Computed values

SrLa2ZnO5 [Pnma, No. 62] was studied in r2SCAN, where its D_calc equals 6.30 g/cm³, its formation energy with respect to competing phases equals 131 meV per atom and its cohesion energy equals 5.76 eV atom⁻¹.
Within r2SCAN+U, NiPd2O5 [P-1, No. 2] is found to have a D_calc of 6.68 g/cm³ and a formation energy with respect to competing phases of 16 meV per atom.
Co7NiSi16 [Fm-3m, No. 225] was studied in r2SCAN, where its D_calc equals 5.08 g/cm³, its formation energy with respect to competing phases equals -1 meV per atom, its cohesion energy equals 5.10 eV atom⁻¹ and its density of states at the Fermi level equals 0.31 per eV per atom.
YNiTiS5 [P3, No. 143] was studied in r2SCAN+rVV10, where its D_calc equals 3.70 g/cm³, its formation energy with respect to competing phases equals 82 meV per atom, its cohesion energy equals 5.09 eV atom⁻¹ and its density of states at the Fermi level equals 0.19 per eV per atom.
Within r2SCAN, Ba2Mg3O5 [Cmcm, No. 63] is found to have a D_calc of 4.91 g/cm³, a formation energy with respect to competing phases of 46 meV per atom and a cohesion energy of 5.18 eV atom⁻¹.
Within r2SCAN, SrMo2O4 [P42/mmc] is found to have a D_calc of 4.99 g/cm³, a formation energy with respect to competing phases of 197 meV per atom and a cohesion energy of 5.67 eV atom⁻¹.
Within r2SCAN+U+rVV10, Cu2O [Pn-3m] is found to have a D_calc of 6.20 g/cm³ and a formation energy with respect to competing phases of -19 meV per atom. In experiments on it, the density is 6.104 g/cm³ (cuprite, 299 K).
Within r2SCAN+U, Cu4Si3O10 [I4_1/amd, No. 141] is found to have a D_calc of 4.11 g/cm³ and a formation energy with respect to competing phases of 58 meV per atom.
Within r2SCAN+rVV10, PAt3O4 [R3, No. 146] is found to have a D_calc of 4.20 g/cm³ and a formation energy with respect to competing phases of 117 meV per atom.
Within r2SCAN+rVV10, Pb3S [P6_3/mcm, No. 193] is found to have a D_calc of 9.52 g/cm³, a formation energy with respect to competing phases of 321 meV per atom, a cohesion energy of 3.11 eV atom⁻¹ and a density of states at the Fermi level of 0.58 per eV per atom.
InBS3 [R-3] was studied in r2SCAN+rVV10, where its D_calc equals 3.71 g/cm³, its formation energy with respect to competing phases equals 79 meV per atom and its cohesion energy equals 4.18 eV atom⁻¹.
Ga2CrO5 [P2/m, No. 10] was studied in r2SCAN+U, where its D_calc equals 5.31 g/cm³, its formation energy with respect to competing phases equals 33 meV per atom and its density of states at the Fermi level equals 0.13 per eV per atom.
Within r2SCAN, Ti4Fe2Pd3Sn4 [P4_2/nmc, No. 137] is found to have a D_calc of 7.70 g/cm³, a formation energy with respect to competing phases of 18 meV per atom, a cohesion energy of 4.59 eV atom⁻¹ and a density of states at the Fermi level of 0.22 per eV per atom.
Within r2SCAN+U, NiIn3O6 [P-1] is found to have a D_calc of 6.91 g/cm³, a formation energy with respect to competing phases of 68 meV per atom and a density of states at the Fermi level of 0.07 per eV per atom.
TiWSn2 [P21/m] was studied in r2SCAN, where its D_calc equals 9.55 g/cm³, its formation energy with respect to competing phases equals 376 meV per atom, its cohesion energy equals 4.61 eV atom⁻¹ and its density of states at the Fermi level equals 0.44 per eV per atom.
Mg4SnO5 [P4mm] was studied in r2SCAN+rVV10, where its D_calc equals 4.53 g/cm³, its formation energy with respect to competing phases equals 99 meV per atom, its cohesion energy equals 5.11 eV atom⁻¹ and its density of states at the Fermi level equals 0.03 per eV per atom.
Within r2SCAN+rVV10, ScGeF7 [P2_1, No. 4] is found to have a D_calc of 3.96 g/cm³ and a cohesion energy of 5.00 eV atom⁻¹.
Within r2SCAN, NiPt2 [Immm, No. 71] is found to have a D_calc of 17.78 g/cm³, a formation energy with respect to competing phases of 55 meV per atom, a cohesion energy of 5.41 eV atom⁻¹ and a density of states at the Fermi level of 1.03 per eV per atom.
Within r2SCAN+U, SrV4O10 [P-1, No. 2] is found to have a D_calc of 3.89 g/cm³ and a formation energy with respect to competing phases of -8 meV per atom.
Within r2SCAN, Y3Rh2Ge [Cmcm, No. 63] is found to have a D_calc of 6.93 g/cm³, a formation energy with respect to competing phases of 80 meV per atom, a cohesion energy of 5.38 eV atom⁻¹ and a density of states at the Fermi level of 0.45 per eV per atom.
TiRu2O6 [Pnnm, No. 58] was studied in r2SCAN+U, where its D_calc equals 6.04 g/cm³.
LuVGe [I4/mmm, No. 139] was studied in r2SCAN, where its D_calc equals 8.58 g/cm³, its formation energy with respect to competing phases equals -7 meV per atom, its cohesion energy equals 4.97 eV atom⁻¹ and its density of states at the Fermi level equals 0.38 per eV per atom.
Within r2SCAN+rVV10, Re2RuZn2P3 [Pnma, No. 62] is found to have a D_calc of 10.57 g/cm³, a cohesion energy of 4.85 eV atom⁻¹ and a density of states at the Fermi level of 0.421 per eV per atom.
rubidium auride [P-43n, No. 218] was studied in r2SCAN, where its D_calc equals 6.45 g/cm³, its formation energy with respect to competing phases equals 13 meV per atom and its cohesion energy equals 2.39 eV atom⁻¹. When RbAu (CsCl type, Pm-3m) is measured, the density is 6.78 g/cm³.